Relaxed structures from a DFT study of interstitial Ta in MgZn3Se4 (P-43m)

They can include metastable forms and reference structures, such as a clean host or a free molecule. Learned potentials proposed many of the starting structures, and made any amorphous part.

A periodic cell (Mg6Se24TaZn18, charge +1, net moment 2 μB), relaxed in HSE06:
49
Lattice="-5.7376 -5.7376 5.7376 -5.7376 5.7376 5.7376 -5.7376 0 -11.4751" pbc="T T T"
Se -7.215 1.469 -7.175
Zn -8.804 -2.669 -5.994
Zn -8.628 2.9 -5.758
Mg -5.725 0.031 -5.714
Se -12.919 -1.484 -4.287
Se -9.972 1.461 -4.284
Se -12.905 4.231 -4.202
Se -10.041 -4.476 -4.118
Se -7.012 -1.434 -4.106
Zn -11.5 -2.918 -2.885
Zn -8.559 0.024 -2.877
Zn -2.837 0.049 -2.863
Zn -11.462 2.784 -2.84
Zn -5.521 -2.709 -2.664
Se -9.877 -1.601 -1.604
Se -12.824 1.269 -1.457
Se -7.204 1.515 -1.472
Se -4.121 -1.379 -1.311
Se -10.085 4.132 -1.321
Mg -11.275 -0.214 -0.163
Zn -8.575 -2.91 -0.018
Mg -5.75 0.049 0.007
Zn -8.604 2.81 0.078
Ta -13.128 1.644 1.281
Se -7.253 -1.437 1.417
Se -12.964 -1.334 1.421
Se -4.266 1.512 1.442
Se -10.003 -4.235 1.476
Se -10.161 1.447 1.464
Se -7.228 4.283 1.465
Zn -5.793 -2.871 2.789
Zn -2.839 0.061 2.807
Zn -11.484 -2.809 2.856
Zn -8.662 -0.019 2.873
Zn -5.755 2.866 2.853
Zn -14.49 -0.218 3.061
Se -4.402 -1.323 4.107
Se -12.93 1.459 4.171
Se -7.25 1.473 4.233
Se -7.161 -4.255 4.279
Se -10.017 -1.47 4.275
Se -4.299 4.252 4.258
Zn -8.586 -2.863 5.717
Mg -11.479 -0.01 5.72
Mg -5.778 0.051 5.739
Mg -5.748 5.683 5.741
Zn -8.546 2.827 5.821
Se -10.014 1.44 7.215
Zn -8.618 -0.068 8.606

A periodic cell (Mg6Se24TaZn18, net moment 1 μB), relaxed in HSE06:
49
Lattice="-5.7376 -5.7376 5.7376 -5.7376 5.7376 5.7376 -5.7376 0 -11.4751" pbc="T T T"
Se -9.894 -1.579 -7.187
Se -7.276 1.377 -7.2
Zn -8.39 -3.187 -5.998
Mg -5.639 -0.012 -5.87
Mg -11.402 -0.106 -5.762
Zn -8.621 2.795 -5.777
Se -9.983 1.426 -4.326
Se -4.229 1.385 -4.289
Se -12.931 4.205 -4.276
Se -10.609 -4.276 -4.249
Se -7.03 -1.271 -4.104
Ta -8.508 -3.342 -3.385
Zn -2.806 -0.016 -2.897
Zn -5.673 2.754 -2.861
Zn -11.363 2.884 -2.944
Zn -11.771 -2.734 -2.765
Zn -8.57 0.149 -2.813
Se -12.691 1.241 -1.753
Se -9.838 -1.635 -1.649
Se -9.878 4.282 -1.575
Se -15.71 -1.475 -1.491
Se -4.129 -1.41 -1.378
Se -7.164 1.504 -1.38
Se -7.084 -4.034 -1.282
Mg -5.719 -0.021 0.018
Zn -8.613 2.903 0.007
Zn -8.606 -2.776 0.185
Mg -12.31 0.739 0.728
Se -12.697 -1.744 1.247
Se -4.251 1.438 1.468
Se -9.974 1.48 1.473
Se -7.166 4.242 1.472
Se -7.175 -1.384 1.562
Zn -14.122 -0.225 2.554
Zn -2.874 -0.078 2.83
Zn -5.704 -2.841 2.88
Zn -8.606 0.044 2.926
Zn -5.702 2.832 2.87
Zn -11.25 2.955 2.935
Se -7.212 -4.246 4.211
Se -10.014 -1.488 4.24
Se -7.138 1.436 4.306
Mg -5.88 5.607 5.585
Zn -8.627 -2.912 5.704
Mg -11.475 -0.057 5.707
Zn -8.562 2.794 5.768
Se -7.305 -1.428 7.117
Se -10.075 1.469 7.164
Zn -8.669 0.019 8.515

A periodic cell (Mg6Se24TaZn18, charge -1), relaxed in HSE06 with forces of up to 0.12 eV/Å left:
49
Lattice="-5.7376 -5.7376 5.7376 -5.7376 5.7376 5.7376 -5.7376 0 -11.4751" pbc="T T T"
Se -9.894 -1.608 -7.157
Se -7.305 1.388 -7.23
Zn -8.306 -3.154 -5.899
Mg -5.654 0.05 -5.849
Zn -8.638 2.804 -5.787
Mg -11.377 -0.116 -5.729
Se -10.077 1.534 -4.318
Se -10.404 -4.185 -4.206
Se -7.233 -1.043 -4.197
Se -4.273 1.393 -4.203
Ta -8.205 -3.23 -3.277
Zn -5.714 2.802 -2.86
Zn -11.457 2.961 -2.911
Zn -11.746 -2.768 -2.799
Zn -2.868 -0.082 -2.85
Zn -8.685 0.261 -2.787
Se -9.826 -1.649 -1.659
Se -12.699 1.241 -1.733
Se -4.289 -1.608 -1.564
Se -9.909 4.325 -1.567
Se -7.151 1.529 -1.389
Se -7.273 -4.162 -1.074
Mg -5.73 -0.116 -0.087
Zn -8.569 2.957 -0.022
Zn -8.681 -2.753 0.273
Mg -12.227 0.78 0.776
Se -12.738 -1.716 1.24
Se -9.726 1.261 1.273
Se -1.503 -1.47 1.417
Se -4.306 1.395 1.414
Se -7.153 4.261 1.494
Se -7.103 -1.438 1.579
Zn -14.075 -0.124 2.589
Zn -11.32 2.598 2.592
Zn -2.932 -0.077 2.836
Zn -5.688 -2.906 2.92
Zn -8.496 0.013 2.941
Zn -5.716 2.814 2.857
Se -7.224 -4.31 4.245
Se -10.002 -1.462 4.237
Se -7.108 1.436 4.343
Zn -8.649 -2.931 5.692
Mg -11.442 -0.038 5.744
Zn -8.605 2.841 5.703
Mg -5.763 5.694 5.687
Se -7.31 -1.452 7.098
Se -10.021 1.471 7.182
Zn -8.638 0 8.525
Se -9.995 -1.469 9.972

A periodic cell (Mg6Se24TaZn18, charge -3), relaxed in HSE06 with forces of up to 0.14 eV/Å left:
49
Lattice="-5.7376 -5.7376 5.7376 -5.7376 5.7376 5.7376 -5.7376 0 -11.4751" pbc="T T T"
Se -9.885 -1.62 -7.166
Se -7.277 1.4 -7.212
Mg -5.574 0.093 -5.764
Zn -8.384 -3.169 -5.693
Mg -11.365 -0.152 -5.728
Zn -8.629 2.787 -5.747
Se -7.335 -1.091 -4.382
Se -10.462 -4.082 -4.254
Se -10.096 1.493 -4.304
Ta -8.2 -3.254 -3.045
Zn -2.83 0.018 -2.961
Zn -5.738 2.677 -2.891
Zn -11.823 -2.676 -2.827
Zn -8.713 0.085 -2.799
Zn -11.542 2.808 -2.842
Se -9.991 -1.64 -1.649
Se -12.855 1.211 -1.605
Se -10.051 4.221 -1.568
Se -4.066 -1.472 -1.464
Se -7.214 1.47 -1.394
Se -7.836 -4.776 -0.859
Zn -7.429 -2.284 -0.761
Mg -5.652 -0.033 -0.08
Mg -0.033 -0.021 -0.002
Zn -8.577 2.968 -0.043
Mg -12.243 0.844 0.99
Se -12.769 -1.715 1.297
Se -4.23 1.435 1.435
Se -9.797 1.454 1.405
Se -9.933 -4.244 1.51
Se -7.046 -1.437 1.515
Se -7.11 4.213 1.515
Zn -14.167 -0.154 2.631
Zn -8.557 -0.03 2.81
Zn -5.656 -2.874 2.877
Zn -2.889 -0.082 2.874
Zn -11.404 2.849 2.939
Zn -5.712 2.78 2.884
Se -7.166 -4.283 4.218
Se -10.027 -1.484 4.171
Se -7.109 1.344 4.297
Se -4.291 4.252 4.276
Zn -8.643 -2.907 5.614
Mg -11.499 -0.072 5.662
Zn -8.513 2.795 5.708
Se -7.403 -1.393 7.051
Se -10.054 1.459 7.106
Se -7.211 4.226 7.194
Zn -8.719 0.006 8.537

A periodic cell (Mg6Se24TaZn18, charge -2, net moment 1 μB), relaxed in HSE06 with forces of up to 0.12 eV/Å left:
49
Lattice="-5.7376 -5.7376 5.7376 -5.7376 5.7376 5.7376 -5.7376 0 -11.4751" pbc="T T T"
Zn -8.619 -0.079 -8.59
Se -9.929 -1.586 -7.164
Se -7.251 1.388 -7.204
Mg -5.537 0.09 -5.772
Zn -8.638 2.787 -5.773
Zn -8.484 -3.091 -5.698
Mg -11.406 -0.101 -5.744
Se -7.319 -1.193 -4.455
Se -10.087 1.483 -4.303
Se -12.945 4.228 -4.264
Se -10.329 -4.195 -4.223
Zn -2.829 0.042 -2.978
Ta -8.153 -3.219 -2.913
Zn -11.792 -2.74 -2.872
Zn -8.711 0.033 -2.863
Zn -5.738 2.7 -2.925
Zn -11.569 2.768 -2.84
Se -10.023 -1.638 -1.672
Se -10.076 4.164 -1.558
Se -4.063 -1.43 -1.463
Se -12.921 1.262 -1.521
Se -7.199 1.418 -1.461
Se -7.84 -4.844 -0.956
Zn -7.412 -2.204 -0.697
Mg -5.608 0.025 -0.05
Zn -8.547 2.911 -0.08
Mg -12.227 0.86 1.017
Se -12.83 -1.663 1.307
Se -9.791 1.46 1.401
Se -9.91 -4.204 1.467
Se -7.011 -1.392 1.541
Se -4.205 1.469 1.463
Se -7.134 4.211 1.484
Zn -14.278 -0.229 2.653
Zn -8.577 -0.026 2.823
Zn -5.655 -2.889 2.878
Zn -5.735 2.793 2.871
Zn -11.349 2.831 2.976
Se -7.165 -4.27 4.228
Se -10.04 -1.486 4.17
Se -7.142 1.375 4.287
Se -4.3 4.241 4.263
Zn -8.641 -2.883 5.621
Mg -11.479 -0.073 5.686
Zn -8.523 2.826 5.71
Mg -5.781 5.694 5.714
Se -7.371 -1.399 7.068
Se -10.038 1.461 7.115
Zn -8.708 -0.006 8.558

A periodic cell (Mg6Se24TaZn18, charge +5), relaxed in DD-RSH-CAM with forces of up to 0.17 eV/Å left:
49
Lattice="-5.7376 -5.7376 5.7376 -5.7376 5.7376 5.7376 -5.7376 0 -11.4751" pbc="T T T"
Se -7.185 1.373 -7.254
Zn -8.607 -2.536 -5.742
Mg -5.727 0.012 -5.707
Zn -8.615 2.523 -5.743
Se -9.987 -4.355 -4.339
Se -7.136 -1.454 -4.253
Se -10.037 1.373 -4.226
Zn -11.198 3.158 -3.15
Zn -8.508 -0.004 -2.857
Zn -2.905 -0.011 -2.891
Zn -11.759 -2.579 -2.591
Zn -5.401 2.574 -2.582
Se -9.902 -1.544 -1.53
Se -4.287 -1.413 -1.473
Se -7.203 1.483 -1.457
Se -7.121 -4.208 -1.441
Se -15.729 -1.401 -1.385
Se -12.961 1.38 -1.4
Se -10.021 4.254 -1.4
Ta -14.348 -0.007 -0.004
Mg -11.065 -0.02 0.009
Mg -5.741 -0.009 -0.005
Mg -0.416 -0.005 -0.001
Zn -8.539 2.88 0.034
Zn -8.518 -2.87 0.062
Se -9.986 -4.273 1.399
Se -12.972 -1.408 1.385
Se -4.275 1.479 1.442
Se -1.577 -1.544 1.526
Se -7.19 -1.415 1.465
Se -9.93 1.517 1.509
Se -7.198 4.341 1.451
Zn -6.069 2.575 2.571
Zn -5.811 -2.853 2.85
Zn -2.976 -0.004 2.85
Zn -8.568 -0.008 2.883
Zn -11.401 2.886 2.877
Zn -14.305 0.03 3.222
Se -7.283 -4.22 4.218
Se -4.345 -1.454 4.247
Se -10.017 -1.393 4.276
Se -7.224 1.467 4.329
Zn -8.677 -2.857 5.691
Mg -11.475 0.006 5.735
Mg -5.756 0.009 5.703
Zn -8.692 2.871 5.664
Se -7.201 -1.485 7.133
Se -10.089 1.531 7.169
Zn -8.649 0.031 8.252

A periodic cell (Mg6Se24TaZn18, charge +4, net moment 1 μB), relaxed in DD-RSH-CAM with forces of up to 0.23 eV/Å left:
49
Lattice="-5.7376 -5.7376 5.7376 -5.7376 5.7376 5.7376 -5.7376 0 -11.4751" pbc="T T T"
Se -7.166 -1.354 -9.998
Zn -8.593 0.063 -8.606
Se -7.2 1.544 -7.236
Zn -8.831 -3.045 -6.014
Mg -5.714 0.048 -5.992
Zn -8.6 2.913 -5.786
Mg -11.412 -5.685 -5.708
Se -9.983 -4.191 -4.253
Se -10.047 1.552 -4.346
Se -7.15 -1.403 -4.234
Zn -11.529 -2.809 -2.941
Zn -14.329 0.019 -2.868
Zn -8.915 0.054 -2.914
Ta -5.725 0.051 -2.869
Zn -11.481 2.929 -2.903
Zn -2.536 0.056 -2.819
Se -10.071 -1.44 -1.459
Se -4.3 -1.4 -1.498
Se -12.897 1.512 -1.506
Se -7.178 1.495 -1.498
Se -9.947 4.281 -1.52
Se -7.206 -4.306 -1.423
Se -15.721 -1.379 -1.437
Zn -8.395 -2.609 -0.216
Mg -11.516 0.056 -0.031
Zn -8.789 3.132 0.225
Mg -5.733 0.045 0.256
Se -12.957 -1.398 1.413
Se -9.982 1.434 1.431
Se -10.01 -4.246 1.504
Se -7.239 -1.455 1.527
Se -4.248 1.543 1.501
Se -7.112 4.3 1.469
Zn -14.334 0.05 2.811
Zn -5.704 -2.806 2.908
Zn -11.461 -2.513 2.874
Zn -8.589 0.052 2.93
Zn -11.462 2.63 2.874
Zn -5.654 2.928 2.946
Se -9.965 -1.394 4.332
Se -4.28 -1.354 4.265
Se -7.199 1.546 4.256
Se -7.14 -4.184 4.351
Mg -5.772 0.052 5.711
Zn -8.586 -2.824 5.791
Mg -11.406 0.058 5.777
Zn -8.353 2.694 6.015
Se -7.2 -1.379 7.179
Se -10.023 1.516 7.249

A periodic cell (Mg6Se24TaZn18, charge +3, net moment 2 μB), relaxed in DD-RSH-CAM:
49
Lattice="-5.7376 -5.7376 5.7376 -5.7376 5.7376 5.7376 -5.7376 0 -11.4751" pbc="T T T"
Se -7.202 -1.443 -9.927
Se -7.209 1.503 -7.162
Zn -8.801 -2.617 -5.944
Zn -8.667 2.916 -5.762
Mg -5.786 0.078 -5.673
Se -9.912 -4.298 -4.262
Se -7.209 -1.525 -4.251
Se -10.03 1.505 -4.257
Se -12.934 -1.406 -4.247
Zn -11.537 -2.851 -2.877
Zn -8.622 0.074 -2.87
Zn -2.822 0.104 -2.83
Zn -11.525 2.848 -2.844
Zn -5.496 -2.599 -2.692
Se -9.891 -1.577 -1.597
Se -7.233 1.51 -1.466
Se -4.174 -1.291 -1.297
Se -12.985 1.429 -1.278
Se -10.183 4.174 -1.28
Mg -11.311 -0.229 -0.184
Zn -8.608 -2.867 0.031
Mg -5.785 0.102 0.062
Zn -8.603 2.865 0.058
Se -7.244 -1.428 1.435
Se -10.03 -4.238 1.485
Se -12.956 -1.319 1.482
Se -10.201 1.438 1.479
Ta -12.965 1.468 1.495
Se -4.299 1.539 1.48
Se -7.262 4.319 1.475
Zn -2.884 0.097 2.847
Zn -5.804 -2.853 2.85
Zn -11.45 -2.82 2.924
Zn -8.637 -0.05 2.924
Zn -5.789 2.898 2.867
Zn -14.575 -0.272 3.071
Se -4.425 -1.292 4.187
Se -12.921 1.444 4.159
Se -7.287 1.512 4.242
Se -7.167 -4.22 4.348
Se -10.03 -1.448 4.325
Se -4.338 4.284 4.296
Zn -8.607 -2.836 5.778
Mg -11.463 -0.016 5.78
Mg -5.829 0.113 5.753
Zn -8.583 2.87 5.816
Mg -5.77 5.706 5.755
Se -10.037 1.489 7.234
Zn -8.703 -0.049 8.614

A periodic cell (Mg6Se24TaZn18, charge +2, net moment 3 μB), relaxed in DD-RSH-CAM:
49
Lattice="-5.7376 -5.7376 5.7376 -5.7376 5.7376 5.7376 -5.7376 0 -11.4751" pbc="T T T"
Se -7.199 -1.442 -9.939
Se -7.214 1.505 -7.159
Zn -8.819 -2.675 -5.914
Mg -5.777 0.058 -5.691
Zn -8.652 2.929 -5.742
Se -9.976 -4.285 -4.273
Se -7.205 -1.507 -4.27
Se -10.024 1.503 -4.256
Se -12.944 -1.412 -4.24
Zn -11.523 -2.865 -2.879
Zn -8.605 0.051 -2.883
Zn -2.844 0.087 -2.846
Zn -11.523 2.845 -2.833
Zn -5.552 -2.672 -2.669
Se -9.902 -1.565 -1.583
Se -7.18 -4.285 -1.499
Se -7.229 1.507 -1.468
Se -4.197 -1.317 -1.321
Se -12.975 1.437 -1.324
Se -10.141 4.202 -1.325
Mg -11.304 -0.178 -0.18
Zn -8.606 -2.88 0.026
Mg -0.031 -0.014 0.013
Mg -5.787 0.087 0.053
Zn -8.62 2.857 0.053
Se -7.255 -1.421 1.447
Se -10.044 -4.238 1.486
Se -12.94 -1.325 1.462
Se -10.153 1.441 1.477
Ta -12.954 1.48 1.479
Se -4.301 1.527 1.48
Se -7.255 4.305 1.477
Zn -5.807 -2.844 2.849
Zn -11.47 -2.806 2.909
Zn -8.657 -0.019 2.918
Zn -2.876 0.087 2.854
Zn -5.789 2.889 2.878
Zn -14.532 -0.171 3.063
Se -4.409 -1.309 4.198
Se -7.186 -4.227 4.328
Se -10.034 -1.446 4.325
Se -7.275 1.502 4.268
Se -4.336 4.284 4.296
Zn -8.61 -2.835 5.775
Mg -11.468 -0.008 5.785
Mg -5.814 0.094 5.767
Zn -8.593 2.876 5.815
Se -10.037 1.487 7.243
Zn -8.679 -0.023 8.643

A periodic cell (Mg6Se24TaZn18, charge +1, net moment 2 μB), relaxed in DD-RSH-CAM:
49
Lattice="-5.7376 -5.7376 5.7376 -5.7376 5.7376 5.7376 -5.7376 0 -11.4751" pbc="T T T"
Se -7.204 1.464 -7.167
Zn -8.794 -2.679 -5.981
Zn -8.624 2.903 -5.755
Mg -5.731 0.029 -5.707
Se -12.911 -1.474 -4.292
Se -9.98 1.454 -4.291
Se -12.897 4.241 -4.205
Se -10.029 -4.472 -4.144
Se -7.018 -1.446 -4.128
Zn -11.494 -2.923 -2.894
Zn -8.557 0.018 -2.884
Zn -2.836 0.055 -2.863
Zn -11.465 2.782 -2.838
Zn -5.517 -2.697 -2.657
Se -9.881 -1.599 -1.6
Se -7.199 1.506 -1.469
Se -12.831 1.269 -1.448
Se -4.122 -1.36 -1.296
Se -10.102 4.133 -1.305
Mg -11.277 -0.214 -0.171
Zn -8.569 -2.919 -0.025
Mg -5.752 0.054 0.01
Zn -8.606 2.803 0.083
Ta -13.1 1.615 1.293
Se -7.248 -1.429 1.408
Se -12.961 -1.318 1.416
Se -4.273 1.509 1.438
Se -10.012 -4.24 1.469
Se -10.178 1.439 1.46
Se -7.224 4.293 1.455
Zn -5.792 -2.866 2.791
Zn -2.839 0.064 2.811
Zn -11.49 -2.805 2.851
Zn -8.667 -0.016 2.869
Zn -5.758 2.87 2.852
Zn -14.502 -0.221 3.069
Se -4.402 -1.321 4.125
Se -12.919 1.447 4.163
Se -7.247 1.468 4.238
Se -7.149 -4.26 4.289
Se -10.024 -1.466 4.281
Se -4.307 4.257 4.266
Zn -8.585 -2.86 5.717
Mg -11.48 -0.01 5.714
Mg -5.78 0.054 5.738
Mg -5.745 5.684 5.743
Zn -8.545 2.828 5.824
Se -10.025 1.434 7.206
Zn -8.623 -0.066 8.605

A periodic cell (Mg6Se24TaZn18, net moment 1 μB), relaxed in DD-RSH-CAM with forces of up to 0.12 eV/Å left:
49
Lattice="-5.7376 -5.7376 5.7376 -5.7376 5.7376 5.7376 -5.7376 0 -11.4751" pbc="T T T"
Se -9.903 -1.57 -7.177
Se -7.268 1.368 -7.197
Zn -8.396 -3.181 -6.004
Mg -5.644 -0.012 -5.867
Mg -11.403 -0.105 -5.759
Zn -8.619 2.797 -5.779
Se -10.593 -4.282 -4.26
Se -9.989 1.419 -4.334
Se -4.236 1.374 -4.298
Se -12.925 4.21 -4.283
Se -7.032 -1.276 -4.126
Ta -8.505 -3.326 -3.371
Zn -2.807 -0.017 -2.898
Zn -5.672 2.752 -2.862
Zn -11.363 2.884 -2.942
Zn -11.765 -2.735 -2.765
Zn -8.569 0.147 -2.816
Se -12.68 1.232 -1.741
Se -9.847 -1.619 -1.635
Se -9.887 4.292 -1.565
Se -15.715 -1.464 -1.482
Se -4.135 -1.401 -1.367
Se -7.157 1.496 -1.373
Se -7.088 -4.054 -1.285
Mg -5.719 -0.019 0.02
Zn -8.614 2.9 0.007
Zn -8.609 -2.777 0.181
Mg -12.311 0.742 0.732
Se -12.687 -1.733 1.24
Se -4.256 1.432 1.463
Se -9.982 1.471 1.465
Se -7.158 4.247 1.465
Se -7.168 -1.378 1.554
Zn -14.129 -0.231 2.561
Zn -2.873 -0.077 2.829
Zn -5.705 -2.841 2.879
Zn -8.607 0.044 2.924
Zn -5.701 2.834 2.871
Zn -11.246 2.956 2.937
Se -7.206 -4.253 4.217
Se -10.022 -1.481 4.245
Se -7.129 1.427 4.31
Mg -5.877 5.611 5.59
Zn -8.628 -2.913 5.702
Mg -11.478 -0.056 5.705
Zn -8.562 2.789 5.767
Se -7.298 -1.424 7.109
Se -10.084 1.462 7.157
Zn -8.667 0.021 8.516

A periodic cell (Mg6Se24TaZn18, charge -1), relaxed in DD-RSH-CAM with forces of up to 0.27 eV/Å left:
49
Lattice="-5.7376 -5.7376 5.7376 -5.7376 5.7376 5.7376 -5.7376 0 -11.4751" pbc="T T T"
Se -9.902 -1.599 -7.153
Se -7.298 1.384 -7.226
Zn -8.313 -3.148 -5.901
Mg -5.656 0.051 -5.847
Zn -8.638 2.804 -5.787
Mg -11.378 -0.117 -5.727
Se -10.083 1.528 -4.324
Se -10.402 -4.198 -4.22
Se -7.223 -1.046 -4.209
Se -4.276 1.388 -4.212
Ta -8.208 -3.229 -3.275
Zn -2.867 -0.081 -2.852
Zn -5.714 2.801 -2.862
Zn -11.459 2.962 -2.91
Zn -11.739 -2.769 -2.803
Zn -8.682 0.259 -2.788
Se -9.832 -1.64 -1.65
Se -12.691 1.235 -1.721
Se -4.292 -1.6 -1.554
Se -9.919 4.33 -1.557
Se -7.143 1.523 -1.382
Se -7.261 -4.173 -1.076
Mg -5.732 -0.118 -0.086
Zn -8.57 2.958 -0.02
Zn -8.678 -2.752 0.27
Mg -12.229 0.78 0.777
Se -12.733 -1.706 1.235
Se -9.739 1.256 1.266
Se -1.499 -1.465 1.412
Se -4.312 1.387 1.406
Se -7.146 4.264 1.49
Se -7.096 -1.433 1.576
Zn -14.083 -0.127 2.595
Zn -11.318 2.607 2.598
Zn -2.932 -0.074 2.836
Zn -5.688 -2.909 2.92
Zn -8.498 0.017 2.94
Zn -5.712 2.814 2.856
Se -10.01 -1.454 4.24
Se -7.22 -4.317 4.25
Se -7.1 1.431 4.348
Zn -8.651 -2.932 5.689
Mg -11.443 -0.039 5.745
Zn -8.604 2.839 5.704
Mg -5.765 5.694 5.688
Se -7.305 -1.449 7.091
Se -10.025 1.463 7.177
Zn -8.635 0.001 8.527
Se -10 -1.461 9.979

A periodic cell (Mg6Se24TaZn18, charge -3), relaxed in DD-RSH-CAM with forces of up to 0.14 eV/Å left:
49
Lattice="-5.7376 -5.7376 5.7376 -5.7376 5.7376 5.7376 -5.7376 0 -11.4751" pbc="T T T"
Se -9.893 -1.619 -7.16
Se -7.274 1.394 -7.206
Mg -5.568 0.102 -5.772
Zn -8.401 -3.158 -5.695
Mg -11.366 -0.151 -5.725
Zn -8.63 2.784 -5.742
Se -7.303 -1.098 -4.396
Se -10.468 -4.107 -4.272
Se -10.093 1.473 -4.299
Ta -8.222 -3.256 -3.036
Zn -2.824 0.033 -2.983
Zn -5.741 2.687 -2.899
Zn -11.81 -2.681 -2.821
Zn -8.693 0.063 -2.797
Zn -11.551 2.792 -2.84
Se -9.997 -1.623 -1.619
Se -12.855 1.198 -1.588
Se -10.065 4.219 -1.575
Se -4.063 -1.445 -1.471
Se -7.196 1.457 -1.396
Se -7.806 -4.801 -0.877
Zn -7.458 -2.297 -0.741
Mg -5.645 -0.03 -0.074
Zn -8.567 2.974 -0.06
Mg -12.241 0.852 1.004
Se -12.773 -1.699 1.29
Se -4.228 1.433 1.437
Se -9.797 1.469 1.399
Se -9.936 -4.228 1.491
Se -7.038 -1.42 1.517
Se -7.101 4.21 1.513
Zn -14.201 -0.158 2.626
Zn -8.565 -0.024 2.811
Zn -5.661 -2.878 2.875
Zn -2.884 -0.087 2.876
Zn -5.712 2.779 2.891
Zn -11.407 2.869 2.939
Se -7.162 -4.285 4.223
Se -10.034 -1.478 4.175
Se -7.105 1.339 4.305
Se -4.295 4.254 4.285
Zn -8.64 -2.903 5.616
Mg -11.492 -0.08 5.67
Zn -8.516 2.8 5.699
Mg -5.783 5.707 5.731
Se -7.392 -1.389 7.054
Se -10.059 1.46 7.095
Se -7.207 4.221 7.191
Zn -8.723 0.007 8.539

A periodic cell (Mg6Se24TaZn18, charge -2, net moment 1 μB), relaxed in DD-RSH-CAM with forces of up to 0.17 eV/Å left:
49
Lattice="-5.7376 -5.7376 5.7376 -5.7376 5.7376 5.7376 -5.7376 0 -11.4751" pbc="T T T"
Zn -8.616 -0.079 -8.59
Se -9.94 -1.579 -7.161
Se -7.242 1.374 -7.195
Mg -5.54 0.091 -5.766
Zn -8.635 2.785 -5.773
Zn -8.5 -3.095 -5.718
Mg -11.403 -0.1 -5.741
Se -7.313 -1.212 -4.476
Se -10.085 1.471 -4.304
Se -12.938 4.231 -4.27
Se -10.328 -4.205 -4.225
Zn -2.829 0.053 -2.992
Ta -8.155 -3.21 -2.917
Zn -11.785 -2.743 -2.86
Zn -8.701 0.018 -2.858
Zn -5.735 2.704 -2.931
Zn -11.575 2.759 -2.84
Se -10.024 -1.64 -1.645
Se -4.061 -1.409 -1.451
Se -12.913 1.242 -1.51
Se -7.186 1.408 -1.454
Se -10.096 4.167 -1.548
Se -7.831 -4.853 -0.982
Zn -7.427 -2.213 -0.678
Zn -8.545 2.92 -0.085
Mg -5.601 0.033 -0.04
Mg -12.224 0.862 1.021
Se -12.824 -1.649 1.297
Se -9.904 -4.19 1.44
Se -9.8 1.471 1.399
Se -7.003 -1.373 1.548
Se -4.201 1.47 1.463
Se -7.125 4.215 1.481
Zn -14.306 -0.243 2.644
Zn -8.588 -0.022 2.827
Zn -5.657 -2.894 2.876
Zn -5.734 2.791 2.876
Zn -11.344 2.857 2.971
Se -7.159 -4.279 4.232
Se -10.05 -1.481 4.178
Se -7.136 1.364 4.293
Se -4.308 4.249 4.275
Zn -8.637 -2.882 5.618
Mg -11.49 -0.073 5.68
Zn -8.522 2.822 5.709
Mg -5.783 5.698 5.719
Se -7.357 -1.394 7.064
Se -10.047 1.452 7.101
Zn -8.71 -0.008 8.557

A periodic cell (Mg6Se24TaZn18, charge +4, net moment 1 μB), relaxed in r2SCAN:
49
Lattice="-5.7376 -5.7376 5.7376 -5.7376 5.7376 5.7376 -5.7376 0 -11.4751" pbc="T T T"
Se -7.224 1.504 -7.203
Zn -8.557 -2.629 -5.778
Mg -11.456 0.056 -5.731
Mg -5.753 0.061 -5.707
Zn -8.594 2.78 -5.717
Se -7.172 -1.444 -4.256
Se -10.14 -4.343 -4.16
Se -9.983 1.504 -4.247
Zn -11.259 3.148 -3.066
Zn -8.537 0.044 -2.888
Zn -2.904 0.027 -2.856
Zn -5.695 -2.816 -2.849
Zn -11.682 -2.592 -2.659
Zn -5.421 2.656 -2.59
Se -9.891 -1.495 -1.522
Se -4.277 -1.411 -1.465
Se -12.811 1.405 -1.526
Se -7.199 1.52 -1.48
Se -7.154 -4.185 -1.431
Se -15.7 -1.263 -1.378
Se -10.008 4.278 -1.381
Mg -11.102 0.028 0.004
Mg -5.736 0.031 0.009
Mg -0.372 0.032 0.037
Ta -14.349 0.251 0.025
Zn -8.537 2.895 0.04
Zn -8.53 -2.829 0.063
Se -9.985 -4.235 1.435
Se -12.975 -1.269 1.418
Se -7.197 -1.398 1.494
Se -4.267 1.518 1.494
Se -9.927 1.562 1.532
Se -7.212 4.361 1.473
Se -1.583 -1.497 1.553
Zn -6.037 2.648 2.615
Zn -5.79 -2.805 2.879
Zn -8.564 0.041 2.888
Zn -2.943 0.051 2.913
Zn -14.349 0.064 3.19
Se -7.28 -4.18 4.233
Se -9.991 -1.366 4.293
Se -4.306 -1.436 4.284
Se -7.211 1.509 4.335
Zn -8.667 -2.838 5.715
Zn -8.675 2.904 5.707
Mg -11.472 0.045 5.754
Se -7.213 -1.449 7.15
Se -10.056 1.56 7.208
Zn -8.599 0.077 8.327
